the Σ9 (552)/(-1-12)[1-10] asymmetric tilt grain boundary in fcc Cu by r²SCAN (remark: not checked against measurements; may depend on the cell's size) -> interfacial work of separation 2.76 J m⁻²
inward hopping of F at the Si termination of C54-TiSi$_{2}$(111), axes a < b < c, the most weakly bound atom of an adsorbed layer of 4.4 F atoms/nm² (3 per cell), with the others left on the surface, from its most stable site up to 2.15 Å deep to that 2.15 to 4.3 Å deep by r2SCAN+rVV10 + harmonic transition-state theory on rescaled rev-vdW-DF2 geometries and vibrations (remark: not checked against measurements; the clean surface is partly reconstructed; a lower route may have been missed) -> log₁₀ rate constant (s⁻¹) at 200 °C 8.6, log₁₀ rate constant (s⁻¹) at 300 °C 9.3, log₁₀ rate constant (s⁻¹) at 400 °C 9.9
amorphous SiO$_{2}$ with 4.1 OH/nm², reaction O-H* + Si(NCO)4 → O-Si(NCO)3* + HNCO, in-plane cell area 1.45 nm², pressure of the gas 10 Pa by transition-state theory on ωB97M-V//r2SCAN+rVV10 (remark: r2SCAN+rVV10 missed its lab check on sticking probabilities; one patch of a glass that a learned potential made; the adsorbed and transition states count from slightly different forms of the surface; the slab has a lower form) -> activation energy of the reaction from the adsorbed state, from the local Arrhenius slope at 250 °C 1.41 eV, log10 of the rate constant from the adsorbed state in s⁻¹ at 250 °C -1.5
Ge adatom on a freestanding 2H-MoS$_{2}$ monolayer by dielectric-dependent range-separated hybrid r2SCAN (remark: such values missed their lab check) -> (2+/+) double donor level above the valence band 0.54 eV, (2+/+) double donor level below the conduction band 2.21 eV, absolute (+2/+1) transition level (vacuum level = 0) -6.12 eV, (+/0) donor level above the valence band 1.38 eV, (+/0) donor level below the conduction band 1.37 eV, absolute (+1/0) transition level (vacuum level = 0) -5.27 eV
otherwise H-covered Si(110), reaction AsH2* + H* → AsH* + H2(g) (elimination from an adsorbed fragment; the group's H leaves with the other site's H) at two bonded surface atoms (Si-AsH2 and Si-H), 1.25 nm² cell by transition-state theory on rev-vdW-DF2//r2SCAN+rVV10 (remark: not checked against measurements; a spin crossing wasn't calculated; its electronic state is in doubt) -> log₁₀(k/s⁻¹) for barrier crossing at 400 °C 0.1, log₁₀(k/s⁻¹) for barrier crossing at 600 °C 3.4, log₁₀(k/s⁻¹) for barrier crossing at 800 °C 5.4, log₁₀(k/s⁻¹) for barrier crossing at 1000 °C 6.8
M-phase (P21/c) HfO$_{2}$ ($\bar{1}$11) film with 5 layers of metal ions and vacuum on both sides, no adsorbates by r2SCAN on r2SCAN+rVV10 geometries (remark: not checked against measurements) -> surface energy (mean of both faces) 1.3 J m⁻², energy above the bulk monoclinic (P21/c) polymorph 343.3 meV per cation, absolute difference in E$_{vac}$ between the top and bottom surfaces 0.00 eV
bromellite (BeO), Mo in an interstitial position (Mo$_\text{i}$) by r²SCAN -> Bader charge of the Mo atom in charge state +3 1.78 e, Bader charge of the Mo atom in charge state +2 1.19 e, Bader charge of the Mo atom in charge state +1 0.56 e, Bader charge of the Mo atom in charge state 0 -0.09 e, Bader charge of the Mo atom in charge state -4 -2.80 e
bare TiN(100) versus amorphous SiO2 with 4.1 OH per nm², initial uptake of RuO4 after the inhibitor pivalic acid (100 Pa; a layer with a one-molecule gap in each cell wherever it stays), precursor at 10 Pa by transition-state theory on r2SCAN+rVV10 (no better than guessing on published processes) (remark: this method missed its lab check on sticking probabilities; first steps on ideal surfaces, not a film's selectivity; one patch of a glass that a learned potential made; the slab has a lower form; this approach missed its lab check on selectivity; uptake on TiN(100) is rough) -> log₁₀ of the uptake selectivity ratio, TiN(100) over SiO$_{2}$, at 150 °C 12.9, log₁₀ of the uptake selectivity ratio, TiN(100) over SiO$_{2}$, at 250 °C 11.1
α-N$_{4}$Si$_{3}$, Mn at the Si position (Mn$_\text{Si}$), 6c Wyckoff site, 4 N neighbors, mean distance 1.74 Å by HSE06 (remark: this method missed its lab check) -> q$_{max}$ (stable charge states) 1 e, lowest stable charge state -2 e
gas-phase electron-impact dissociative ionization CClBr$_{2}$ + e⁻ → Cl⁺ + CBr$_{2}$ + 2e⁻ by r2SCAN-D4//ωB97X-D3(BJ) (remark: not checked against measurements) -> minimum energy thermochemically required for the reaction at 0 K 16.13 eV
InGaZnO$_{4}$ in the amorphous phase, O atom (bonded to 2 In and 1 Ga; 2.53 Å from the defect) at an O vacancy (charge +2; the missing O was bonded to 3 In and 1 Zn; nearest metals Zn at 1.7 Å, In at 2.2 Å, In at 2.3 Å, Ga at 3.1 Å and Ga at 3.3 Å) by HSE06 on r2SCAN geometries (remark: such values missed their lab check; a learned potential made the glass; includes a lasting rearrangement of the glass) -> ¹⁷O quadrupole coupling C_Q (eQV_zz/h) 5.62 MHz
adsorbed AlHBr$_{2}$ on Al-terminated Al$_{3}$Ta(110) by optB88-vdW//rev-vdW-DF2 (remark: the same calculation in rev-vdW-DF2 missed its lab check) -> ΔE$_{ads}$ (negative for stable adsorption) -2.29 eV, formation energy, ΔE$_{form}$, using solid Al, HBr gas and H$_{2}$ gas as references -4.17 eV
amorphous In-Ga oxide (In:Ga = 2:1), O atom (bonded to 2 In and 2 Ga at 1.92 to 2.26 Å), defect-free, quenched sample 2 by HSE06 on r2SCAN geometries (remark: such values missed their lab check; a learned potential made the glass) -> ¹⁷O quadrupole coupling C_Q (eQV_zz/h) 1.83 MHz
adsorbed SiSiSi on Ru(0001) by rev-vdW-DF2 (remark: an adsorbate's atoms are at most weakly bonded to each other; some starts fell apart, so it may be short-lived) -> adsorbate net charge from Bader charge analysis 1.08 e, adsorption-induced work function change at a coverage of one adsorbate per 1.02 nm² -0.10 eV, highest harmonic wavenumber of the adsorbate 303 cm^-1
third intermediate in the aqueous cleavage of the Si-N bond of Si(NH2)2-NH in the ring Si(NH2)2NH(SiH2NH)2 (a cluster model of silicon nitride) by OH⁻, 3 further explicit waters, etchant at 1 mol/L, associative path; at this point: adduct by ωB97M-V/SMD//B3LYP-D4 -> Wiberg bond index (WBI) for the Si-N bond to the departing group 0.48, partial charge on the central Si from IAO population analysis 1.72 e, leaving N atom charge (IAO) -0.99 e, Wiberg bond order of the new Si–O bond 0.75
the reaction Mo(cyclo[CCHCHCHCH])(Cp)* → Mo(Cp)* + cyclo[CCHCHCHCH]* on Mo(110) by harmonic transition-state theory on optB88-vdW//rev-vdW-DF2 (remark: the same calculation in rev-vdW-DF2 missed its lab check on barriers) -> log10 of the forward rate constant in s⁻¹ at 200 °C 2.8, log10 of the forward rate constant in s⁻¹ at 300 °C 4.5, log10 of the forward rate constant in s⁻¹ at 400 °C 5.7, log10 k$_{b}$ (s⁻¹ per site, unit coverages) at 300 °C 7.2